r2SCAN predicts that the (111) extrinsic stacking fault in cubic Pb in No. 225 (remark: not checked against measurements) has a fault energy of 62.5 mJ/m² and a fault energy before relaxation of 72.6 mJ/m².

r2SCAN gives N on O's site with added H near the interface of amorphous HfO2 on amorphous InGaZn4O7 (2.7 Å into the amorphous InGaZn4O7 from interface 1) (remark: one site in one model; not checked against measurements) a binding energy (positive if bound) relative to interstitial H 5.8 Å into the amorphous InGaZn4O7 (Fermi level at the CBM of amorphous InGaZn4O7) of 1.34 eV.

ωB97M-V/SMD//B3LYP-D4 predicts that Si-H bond cleavage in Si(SiH3)(OH)2-H (Si cluster model) by aqueous HF (3 further explicit waters, etchant at 1 mol/L, an alternative to the lowest path found, associative path) (remark: this method missed its lab check) has a Gibbs energy barrier at 25 °C (largest rise from the reactants or any minimum reached first) of 67.6 kJ/mol.

harmonic transition-state theory on r²SCAN+rVV10//rev-vdW-DF2 predicts that the reaction Ta(N(CH3)2)2(NH3)* → Ta(N(CH3)2)(NH3)* + N(CH3)2* on N-terminated ε-TaN(10-11) (remark: the same calculation in rev-vdW-DF2 missed its lab check on barriers; close to its periodic image, so may depend on the cell's size) has a log10 of the forward rate constant in s⁻¹ (200 °C) of 4.3, a log10 of the forward rate constant in s⁻¹ (300 °C) of 5.9, a log10 of the forward rate constant in s⁻¹ (400 °C) of 7.1 and a log10 of the backward rate constant in s⁻¹ (300 °C, per site at unit coverages) of 3.5.

RPBE//r²SCAN+rVV10 gives the reaction O-H* + MoO2Cl2 → O-MoO2Cl* + HCl (first ligand exchange) on hydroxylated (001) surface of anatase TiO2, bearing 4.7 terminal OH groups per square nanometre (1.28 nm² cell) (remark: not checked against measurements) a reaction energy (from the separated reactants to the separated products) of 0.24 eV, a reaction energy (from the separated reactants to the separated products, at the best site found) of 0.72 eV, a reaction energy (from the separated reactants to the adsorbed products, before desorption) of 0.06 eV and a desorption energy of the gaseous product of 0.18 eV.

rev-vdW-DF2 gives C adlayer on the Ru(10-15) surface (1.35 nm² cell) a work function (0.7 per nm²) of 4.93 eV, a mean Bader charge per adsorbate (0.7 per nm²) of -0.73 e, a work function (3.0 per nm²) of 5.21 eV and a mean Bader charge per adsorbate (3.0 per nm²) of -0.71 e.

ωB97M-V//r²SCAN+rVV10 gives the reaction O-H* + Hf(MeCp)2Me(OMe) → O-Hf(MeCp)2(OMe)* + CH4 (Hf(MeCp)2Me(OMe) = methoxo(methyl)bis(methylcyclopentadienyl)hafnium) at a full inhibitor layer of acetic acid (bound by AcOH + OH* → C2H3O2* + H2O; 3.4 per nm²) on a-SiO2 (4.1 OH/nm²) (1.45 nm² cell) (remark: not checked against measurements; a spectator ligand has slipped on or left its metal; one patch of a glass that a learned potential made; the slab has a lower form) a reaction energy (from the separated reactants to the adsorbed products) of -1.04 eV and a reaction energy (from the separated reactants to the separated products) of -0.87 eV.

rev-vdW-DF2 gives the reaction MoCl4* + Si* → MoCl3* + SiCl* on Si-terminated Mo3Si(110) a Mo-Cl distance in the transition state (breaking bond) of 3.43 Å, a Cl-Si distance in the transition state (forming bond) of 2.50 Å, a magnitude of the transition state's imaginary frequency (rigid slab) of 41 cm-1, a net Bader charge on the adsorbate in the transition state of -1.11 e and a zero-point correction to the forward barrier of -0.01 eV.

r2SCAN predicts that an H atom (of a hydroxyl; nearest O at 0.981 and 1.80 Å; its O has In at 2.12 Å (which has 5 O), In at 2.14 Å (5 O)) at interstitial H (charge +1; as a hydroxyl; nearest metals In at 2.6 Å, In at 2.7 Å, In at 2.7 Å, Zn at 2.9 Å and Ga at 3.0 Å) in amorphous indium gallium zinc oxide with an atomic ratio of In:Ga:Zn = 3:1:2 (remark: such values missed their lab check, which had only other elements; a learned potential made the glass; the structure isn't a minimum in HSE06) has a quadrupole coupling C_Q of ²H of 0.241 MHz and a field-gradient asymmetry η of 0.08.

ωB97X-D3(BJ) predicts that gaseous C7F8 (name: octafluorotoluene) has a shortest C-F bond length of 1.331 Å, a longest C-F bond length of 1.346 Å, a shortest C-C bond length of 1.392 Å and a longest C-C bond length of 1.522 Å.

rev-vdW-DF2//r²SCAN+rVV10 gives the reaction Hf(NMe2)4 → C8H23HfN4* + H* (by C-H scission; Hf(NMe2)4 = tetrakis(dimethylamido)hafnium) at a full inhibitor layer of methoxytrimethylsilane (bound by SiMe3(OMe) → SiC4H11O* + ½ H2; 2.7 per nm²), less one molecule per cell, on pristine W(110) (1.48 nm² cell) (remark: not checked against measurements; its electronic state is in doubt) an activation barrier (from the adsorbed state) of 0.74 eV.

ωB97X-D3(BJ) predicts that gaseous GaHMe2⁺ (doublet, cation of: hydridodimethylgallium) has a lowest Hirshfeld spin population on one methyl ligand of 0.07 and a highest Hirshfeld spin population on one methyl ligand of 0.73.